At the r²SCAN+D3(BJ) level, a 2D sheet of Hf₂ZrSSe₅ (No. 8) (2 monolayers) shows a mean NN distance of 2.621 Å, a thickness d from the bottommost to the topmost atom of 9.348 Å and a mean interlayer d-spacing of 6.181 Å. At the PBE+D3(BJ) level, a sheet of As2O3 (P21/c) (1 layer) shows a mean NN distance of 1.814 Å, a thickness d from the bottommost to the topmost atom of 2.191 Å, a cell length a of 4.617 Å and a unit-cell parameter b of 16.39 Å. According to GGA-PBE, the (112̄0) surface plane of GaAl₂P₃ (No. 156) (slab thickness = 5.8 Å) has a mean NN distance of 2.355 Å, a geometric slab thickness excluding atomic radii of 4.310 Å and a shortest interatomic distance of 2.333 Å. According to GGA-PBEsol, the (0 1 0) surface plane of Al₂GeSiO₇ (No. 8) (slab thickness = 11.8 Å) has a mean NN distance of 1.716 Å, a geometric slab thickness excluding atomic radii of 10.88 Å and a shortest interatomic distance of 1.598 Å.